Simulation summary

Q: What does vdW-DF2 give for RuCpEt(CO)2 adsorbed on Co(0001), with a full layer of H in fcc hollows (not dissociated, surface concentration 1.19E14 cm-2) (remark: not checked against measurements)?
A: The adsorption energy E_ads (negative = exothermic) is -0.59 eV.

Q: What does ωB97M-V//r2SCAN+rVV10 give for butanal adsorbed on amorphous SiO2 with 4.1 F per nm² (not dissociated, surface concentration 0.69E14 cm-2) (remark: not checked against measurements; one small patch, and a learned potential made the glass; the surface is metastable, as it has a lower form; at best metastable, as a reacted form is lower in r2SCAN+rVV10)?
A: The adsorption energy E_ads (negative = exothermic) is -0.74 eV.

Q: What does scalar-relativistic Hartree-Fock give for a pair of neutral Os and Pb atoms in vacuum (lowest electronic state found, head-on collision, vs. center-of-mass energy) (remark: not checked against measurements)?
A: The apsis of the collision at 300 eV is 1.046 Å, the apsis of the collision at 1000 eV is 0.793 Å and the apsis of the collision at 3000 eV is 0.597 Å.

Q: What does transition-state theory on optB88-vdW//r2SCAN+rVV10 (no better than guessing on published processes) give for the initial uptake of HfCl4 after the inhibitor 3-hexyne (100 Pa; a full layer wherever it stays) on bare Cu(111) as against amorphous SiO2 with 4.1 × 10¹⁴ OH/cm² (precursor pressure at the surface 10 Pa) (remark: r2SCAN+rVV10 missed its lab check on sticking probabilities; first steps on ideal surfaces, not a film's selectivity; one patch of a glass that a learned potential made; the limits are for a further step that takes 1 s or no time; the slab has a lower form; this approach missed its lab check on selectivity; uptake on Cu(111) is rough)?
A: The lower bound on log10(r_uptake on Cu(111) / r_uptake on SiO2) at 150 °C is -8.1, the lower bound on log10(r_uptake on Cu(111) / r_uptake on SiO2) at 250 °C is -9.6, the lower bound on log10(r_uptake on Cu(111) / r_uptake on SiO2) at 350 °C is -10.5, the upper bound on log10 of the uptake-rate ratio, Cu(111) to SiO2, at 150 °C is 0.0, the upper bound on log10 of the uptake-rate ratio, Cu(111) to SiO2, at 250 °C is 0.0 and the upper bound on log10 of the uptake-rate ratio, Cu(111) to SiO2, at 350 °C is 0.0.